Calculations on a Cl atom (bonded to In) of intact adsorbed InCl3 on (2×2)-O_fcc/Ir(111) at θ_O = 0.25 (adsorbate coverage of 0.98 per nm²) with r2SCAN ΔSCF on r2SCAN+rVV10 geometries (remark: not checked against measurements; partly dissociated, with a bond stretched by over 18%) yield a ΔBE(Cl 2p3/2) vs. Cl bonded to In in InCl3(g) (adsorbate-free surface work function Φ added) of -2.48 eV, a Cl 2p3/2 BE shift, initial-state part (adsorbate-free surface WF added, reference: Cl bonded to In in gas-phase InCl3) of -0.53 eV and an electronic relaxation part of the work-function-corrected chlorine 2p3/2 XPS shift vs. Cl attached to In in InCl3 vapour (Φ of the adsorbate-free surface added) of -1.95 eV.
Calculations on a Cl atom (in Cl3HMoO; bonded to Mo, and to Hf of the surface; one of 2 alike) of the adsorbed product of the step O-MoCl4* + H2O → O-MoCl3(OH)* + HCl (earlier: MoCl5 binds at O-H and loses Cl as HCl) on hydroxylated monoclinic HfO2(-111), with 2.3 terminal OH and 2.3 bridging OH per nm² (coverage 0.76 per nm²) with PBEsol ΔSCF on r2SCAN+rVV10 geometries (remark: not checked against measurements; the product may have lower forms) yield a Cl 2p3/2 binding energy shift relative to Cl bonded to H in gas-phase HCl of -3.35 eV.
Calculations on a Cl atom (bonded to 3 Mo of the surface; one of 3 alike) of reacted SiMeCl3 (split into CH3Si (on Mo) and 3 × Cl (on Mo)) on pristine Mo(110) (adsorbate coverage of 0.89 per nm²) with RPBE ΔSCF on r2SCAN+rVV10 geometries (remark: not checked against measurements; other products may be lower) yield a core-level Cl 2p3/2 binding-energy shift (relative to Cl bonded to Si in gaseous SiMeCl3, after adding the adsorbate-free surface's work function) of -2.24 eV.
With r2SCAN ΔSCF on r2SCAN+rVV10 geometries, we obtain for a Cl atom (in Cl2Hf; bonded to Hf, and to Ta of the surface; one of 2 alike) of reacted HfCl4 (split into Cl2Hf (on Ta) and 2 × Cl (on Ta)) on bare θ-TaN(0001), ending in Ta (adsorbate coverage of 1.12 per nm²) (remark: not checked against measurements; the surface is metastable, as it has a lower form; other products may be lower) a ΔBE(Cl 2p3/2) vs. Cl bonded to Hf in HfCl4(g) (adsorbate-free surface work function Φ added) of -1.92 eV, a Cl 2p3/2 BE shift, initial-state part (adsorbate-free surface WF added, reference: Cl bonded to Hf in gas-phase HfCl4) of 0.59 eV and an electronic relaxation part of the work-function-corrected chlorine 2p3/2 XPS shift vs. Cl attached to Hf in HfCl4 vapour (Φ of the adsorbate-free surface added) of -2.51 eV.
Calculations on a Cl atom (bonded to Ge of the surface) of reacted PCl3 (split into Cl2P (on Ge) and Cl (on Ge)) on bare (100)-oriented germanium surface with asymmetric dimers in a primitive (2×2) pattern (adsorbate coverage of 0.78 per nm²) with r2SCAN ΔSCF on r2SCAN+rVV10 geometries (remark: not checked against measurements; other products may be lower) yield a Cl 2p3/2 binding energy shift relative to Cl bonded to P in gas-phase PCl3 of -3.29 eV, a Cl 2p3/2 binding-energy shift excluding final-state relaxation, relative to Cl bound to P in gaseous PCl3 of -1.23 eV and a final-state contribution to the Cl 2p3/2 core-level shift relative to Cl bonded to P in gas-phase PCl3 of -2.06 eV.
Calculations on a Cl atom (in Cl3Ti; bonded to Ti, and to Al of the surface; Cl-Ti 2.55 Å, Cl-surface Al 2.26 Å) of the adsorbed product of the step TiCl4 → TiCl3* + Cl* on clean AlN(10-10) surface (adsorbate coverage of 1.08 per nm²) with PBEsol ΔSCF on r2SCAN+rVV10 geometries (remark: not checked against measurements; the product may have lower forms) yield a Cl 2p3/2 binding energy shift relative to Cl bonded to Ti in gas-phase TiCl4 of -1.87 eV.
Calculations on a Cl atom (in Cl3Si; bonded to Si; one of 2 alike) of reacted SiCl4 (split into Cl3Si (on Cu and O) and Cl (on Cu)) on clean Cu2O(111) surface (adsorbate coverage of 0.81 per nm²) with PBEsol ΔSCF on r2SCAN+rVV10 geometries (remark: not checked against measurements; another termination may be more stable; the surface is metastable, as it has a lower form; includes a rearrangement of the slab; other products may be lower; less sure, as electrons probably drifted into a level that the hole pulls down) yield a Cl 2p3/2 binding energy shift relative to Cl bonded to Si in gas-phase SiCl4 of -1.21 eV.
With r2SCAN ΔSCF on r2SCAN+rVV10 geometries, we obtain for a Cl atom (in Cl3Si; bonded to Si; one of 3 alike) of reacted SiCl4 (split into Cl3Si (on O) and Cl (on Zn)) on fluorinated ZnO(10-10) (wurtzite) with F at 11.9 per nm² (adsorbate coverage of 0.75 per nm²) (remark: not checked against measurements; the surface is metastable, as it has a lower form; other products may be lower) a Cl 2p3/2 binding energy shift relative to Cl bonded to Si in gas-phase SiCl4 of 0.05 eV, a Cl 2p3/2 binding-energy shift excluding final-state relaxation, relative to Cl bound to Si in gaseous SiCl4 of 1.24 eV and a final-state contribution to the Cl 2p3/2 core-level shift relative to Cl bonded to Si in gas-phase SiCl4 of -1.19 eV.
With r2SCAN ΔSCF on r2SCAN+rVV10 geometries, we obtain for a Cl atom (bonded to Ta; Cl-Ta 2.32 Å; one of 4 alike) of intact adsorbed TaCl5 on α-cristobalite SiO2(101) with 2.4 OSiMe3 and 2.4 OH per nm² (coverage 0.61 per nm²) (remark: not checked against measurements; one of several forms of this termination) a Cl 2p3/2 core-electron binding-energy shift relative to molecular TaCl5 in the gas phase, Cl bound to Ta, mean over 5 atoms of -2.03 eV, an initial-state contribution to the Cl 2p3/2 core-level shift relative to Cl bonded to Ta in gaseous TaCl5, a mean over 5 such atoms of -1.12 eV and a final-state part of the Cl 2p3/2 XPS binding-energy shift relative to Cl bonded to Ta in isolated TaCl5, mean over 5 such atoms of -0.91 eV.
With r2SCAN ΔSCF on r2SCAN+rVV10 geometries, we obtain for a Cl atom (bonded to Ta, and to Al of the surface; Cl-Ta 2.50 Å, Cl-surface Al 2.32 Å; one of 2 alike) of intact adsorbed TaCl5 on bare Al(111) (coverage 0.91 per nm²) (remark: not checked against measurements) a ΔE_B(Cl 2p3/2) + Φ(adsorbate-free surface), relative to the average over 5 Cl bonded to Ta in gaseous TaCl5 of -2.85 eV, an initial-state part of the Cl 2p3/2 shift (relative to Cl bonded to Ta in gaseous TaCl5, a mean over 5 such atoms, after adding the adsorbate-free surface's work function) of -0.59 eV and a final-state (screening) part of the Cl 2p3/2 shift (relative to Cl bonded to Ta in gaseous TaCl5, a mean over 5 such atoms, after adding the adsorbate-free surface's work function) of -2.26 eV.
With PBEsol ΔSCF on r2SCAN+rVV10 geometries, we obtain for a Cl atom (bonded to Si, and to Zr of the surface; accepting an H bond from O) of intact adsorbed Si2Cl6 on hydroxylated m-ZrO2(-111) slab with 4.5 bridge-bonded OH per nm² of surface (adsorbate coverage of 0.75 per nm²) (remark: not checked against measurements; partly dissociated, with a bond stretched by over 18%; a bond of the surface opens) a Cl 2p3/2 binding energy shift relative to Cl bonded to Si in gas-phase Si2Cl6 of -2.85 eV.
Calculations on a Cl atom (in Cl3Si; bonded to Si; Cl-Si 2.01 Å; one of 2 alike) of reacted SiCl4 (split into Cl3Si (on O) and Cl (on In)) on bare bixbyite In2O3(111) (coverage 0.56 per nm²) with r2SCAN ΔSCF on r2SCAN+rVV10 geometries (remark: not checked against measurements; other products may be lower) yield a Cl 2p3/2 binding energy shift relative to Cl bonded to Si in gas-phase SiCl4 of -1.00 eV, a Cl 2p3/2 binding-energy shift excluding final-state relaxation, relative to Cl bound to Si in gaseous SiCl4 of -0.03 eV and a final-state contribution to the Cl 2p3/2 core-level shift relative to Cl bonded to Si in gas-phase SiCl4 of -0.97 eV.